At the rev-vdW-DF2 level, Si-terminated CoSi2(111) with subsurface interstitial S (most stable subsurface site at depths of 2.58 to 5.16 Å, 2.0 S per nm²) (remark: metastable, as a structure with a displaced host atom lies over 1 eV lower) shows a S local vibrational mode (LVM) frequency, lowest of three, host frozen of 213 1/cm, a middle of the three vibrational frequencies of S (host atoms fixed) of 289 1/cm and a ν_max(S) (highest of 3 modes, fixed host) of 443 1/cm.